Crystal, Case, Theory, Remark, Result
Si0.5Ge0.5(100) 2×1 with a single H bonded to each dimer atom, "etch step (*Ge)2(*SiH)GeH + H2O(g) → (*Ge)(*SiH)GeH(OH) + *GeH (H2O breaking the Ge-Ge back bond), 1.22 nm² cell", transition-state theory on ωB97M-V//r2SCAN+rVV10, r2SCAN+rVV10 missed its lab check on barriers; one random arrangement of the alloy, log10 of the reaction rate per free site (s⁻¹) from the gas at 1 Torr and 25 °C -23.6; log10 of the reaction rate per free site (s⁻¹) from the gas at 1 Torr and 250 °C -12.4; log10 of the reaction rate per free site (s⁻¹) from the gas at 1 Torr and 600 °C -6.4; log10 of the first-order rate constant in s⁻¹ for reaction of the adsorbed reactant at 25 °C -18.1; log10 of the first-order rate constant in s⁻¹ for reaction of the adsorbed reactant at 250 °C -5.6
H-covered Si(001)-2×1 with unrebonded SB steps, "reaction SiH4(g) + H* → SiH3* + H2(g) (exchange with a surface group; the molecule's Si atom gives one of its own H atoms to the leaving group, and takes the surface's) at a surface Si atom at a step's edge, 4.73 nm² cell", transition-state theory on RPBE//r2SCAN+rVV10, not checked against measurements; a lower path may exist, log10 of the reaction rate per free site in s⁻¹ from the gas at 1 Torr and 400 °C -12.4; log10 of the reaction rate per free site in s⁻¹ from the gas at 1 Torr and 600 °C -8.2; log10 of the reaction rate per free site in s⁻¹ from the gas at 1 Torr and 800 °C -5.5; log10 of the reaction rate per free site in s⁻¹ from the gas at 1 Torr and 1000 °C -3.6
α-cristobalite SiO2(101) surface with a single-silanol density of 4.9 nm⁻², "reaction O-HfCl3* + H2Se → O-HfCl2(SeH)* + HCl (co-reactant's ligand exchange; following O-H* + HfCl4 → O-HfCl3* + HCl; the grafted Hf is bonded to one O and one OH of the surface), 1.63 nm² cell", transition-state theory on RPBE//r2SCAN+rVV10, r2SCAN+rVV10 missed its lab check on barriers; a lower path may exist; the products lie above the transition state, log10 of the reaction rate per free site in s⁻¹ from the gas at 1 Torr and 100 °C -10.9; log10 of the reaction rate per free site in s⁻¹ from the gas at 1 Torr and 200 °C -8.3; log10 of the reaction rate per free site in s⁻¹ from the gas at 1 Torr and 300 °C -6.6; log10 of the reaction rate per free site in s⁻¹ from the gas at 1 Torr and 400 °C -5.4
β-Si3N4(0001) terminated with 6.0 NH2 and 6.0 NH groups per nm², "reaction N-MoCl4* + NH3 → N-MoCl3(NH2)* + HCl (co-reactant's ligand exchange; following N-H* + MoCl5 → N-MoCl4* + HCl; the grafted Mo is bonded to one N of the surface; one surface proton has also moved), 1.50 nm² cell", transition-state theory on ωB97M-V//r2SCAN+rVV10, r2SCAN+rVV10 missed its lab check on barriers; the products lie above the transition state, "log10 of the reaction rate per free site in s⁻¹ from the gas at 1 Torr and 200 °C -1.5; log10 of the reaction rate per free site in s⁻¹ from the gas at 1 Torr and 300 °C -0.6; log10 of the reaction rate per free site in s⁻¹ from the gas at 1 Torr and 400 °C 0.0; log₁₀ of the first-order rate constant for reaction from the adsorbed state, in s⁻¹, at 100 °C -3.4; log₁₀ of the first-order rate constant for reaction from the adsorbed state, in s⁻¹, at 200 °C 0.1; log₁₀ of the first-order rate constant for reaction from the adsorbed state, in s⁻¹, at 300 °C 2.5"